Computed values

Task: estimate the r2SCAN result for a 2D slab of ZrSSe (space group #164) (thickness of 2 layers).
Answer: electron affinity χ 5.26 eV

Q: What does PET-OMAD-S (machine-learned potential) give for Si substituting for P in Nb2AsP (space group Imm2) (1 in 9)?
A: The substitution energy E_sub is 1.31 eV.

Task: estimate the PBE result for a neutral H interstitial in Hf5CN4 (space group R-3m) (30-atom cell, from the pure elements) (remark: doubtful: it includes the strain energy of another functional's geometry).
Answer: E_form 1.61 eV

Task: estimate the PBEsol result for a (11-20) slab of NaInSe2 (space group #166) (slab thickness = 5.9 Å).
Answer: electron affinity χ 3.73 eV

Q: What does PBE give for ordered MnGa0.5Al0.5 (space group #47)?
A: The frequency of the lowest Γ-point optical mode (negative values denote imaginary frequencies) is 146.3 1/cm.

Q: What does r2SCAN give for MgCd4HgSe6 (space group #8)?
A: The length of lattice vector a is 15.96 Å, the cell parameter along the b axis is 4.332 Å, the lattice parameter c is 10.29 Å, the crystallographic density Dx is 5.559 g/cm³, the average nearest-neighbour interatomic distance is 2.631 Å and the β (conventional cell) is 105.4 degrees.

Q: What does PBE give for CsInI2 (space group #164)?
A: The bulk modulus K is 11 GPa.

Task: estimate the r2SCAN result for Si7C (space group #8).
Answer: crystallographic density Dx 2.429 g/cm³, average nearest-neighbour interatomic distance 2.132 Å, length of lattice vector a 12.82 Å, cell parameter along the b axis 3.642 Å, lattice parameter c 6.132 Å and β (conventional cell) 95.33 degrees

Task: estimate the LDA result for a (100) slab of monoclinic GaAlO3 (slab thickness = 11.5 Å).
Answer: E_surf 0.92 J/m2

Q: What does HSE06@PBE give for a (11-20) slab of ordered Cs0.5Na0.5Cl (space group #166) (slab thickness = 6.7 Å)?
A: The E_vac − E_VBM is 6.49 eV.

Q: What does PET-MAD-S 1.6 (machine-learned potential) give for a (110) slab of cubic Na3Bi (slab thickness = 13.4 Å)?
A: The E_surf is 0.39 J/m2.

Q: What does PBE give for a (100) slab of LaFe2Si2 (space group #139) (slab thickness = 4.1 Å) (remark: doubtful)?
A: The average nearest-neighbour interatomic distance is 2.382 Å, the extent of the slab's atomic coordinates along the surface normal is 2.456 Å and the closest atom–atom distance is 2.301 Å.

Q: What does r2SCAN give for neutral interstitial Pd (Pd_{i}) in tetragonal PdO (space group #131) (cell size N_atoms = 32)?
A: The theoretical energy gap between occupied and unoccupied states is 0.000 eV.

Q: What does SCAN give for a (010) slab of TiSiO4 (space group #65) (slab thickness = 15.6 Å)?
A: The electron affinity χ is 6.59 eV.

Task: estimate the AM05 result for a (100) slab of rutile-type WO2 (slab thickness = 7.5 Å).
Answer: electron work function 5.91 eV
As measured, WO2 (P21/c) has a work function of 4.95 eV.

Task: estimate the SCAN result for a 2D slab of ordered In0.5Ga0.5Se0.5Te0.5 (space group #160) (thickness of 4 layers).
Answer: theoretical electronic band gap 0.24 eV

Task: estimate the PBEsol result for MnFeO3 (space group R3c) (remark: not the ground state).
Answer: heat of formation -1.38 eV atom⁻¹

Q: What does PBEsol give for GeSi3C3Sn (space group #8)?
A: The cell volume per atom is 13.8 Å^3/atom.

Q: What does rSCAN give for a (111) slab of Pt (around 9 Å in thickness)?
A: The electron work function is 5.80 eV.

Task: estimate the HSE06 result for CsRbSnBr6 (space group #216).
Answer: theoretical electronic band gap 2.35 eV

Task: estimate the MACE-MPA-0 (machine-learned potential) result for YScTa2O8 (space group P1).
Answer: modulus of rigidity (Hill average) 76.28 GPa, Young's modulus (Voigt–Reuss–Hill average) 199.6 GPa, highest zone-center phonon frequency of the computed cell 778.6 1/cm, formation energy referenced to the P21 phases of YTaO4 and ScTaO4 7.038 meV/atom, VRH Poisson's ratio 0.308 and longitudinal sound velocity vl (polycrystalline) 6.136 km s⁻¹

Task: estimate the r2SCAN result for Ti2MnBe (space group #225).
Answer: D(E) averaged from about 0.4 eV below to about 0.4 eV above EF 0.539 states/eV per atom

Q: What does MACE-MPA-0 (machine-learned potential) give for YCuZn2 (space group #225)?
A: The heat of formation is -0.23 eV atom⁻¹.

Q: What does PBEsol give for a N substitutional on O (N_{O}) (site 6 of 8) in Zr2TiGeO8 (space group #8) (6.25% N doping)?
A: The length of lattice vector a is 11.95 Å, the cell parameter along the b axis is 3.855 Å, the lattice parameter c is 7.354 Å, the average bond length at the dopant site (3 nearest neighbors) is 2.112 Å and the relative change in volume per atom is 1.679 %.